Calculated properties

Calculations on a free-standing (100) film of 6 cation layers cut from brookite (Pbca) TiO2 (indexed on a 9.2 × 5.4 × 5.1 Å cell, with 3 H2O taken up on each face per 28 Å² cell) with r2SCAN+rVV10 (remark: not checked against measurements) yield an average net charge from Bader analysis of surface H$_2$O coordinated to 1 metal center of 0.02 e.
With ωB97M-V//ωB97X-D3(BJ), we obtain for the gas-phase ion-pair formation e⁻ + SnH3Et → SnH2Et⁺ + H⁻ + e⁻ (remark: not checked against measurements) a thermodynamic threshold energy at 0 K of 9.42 eV.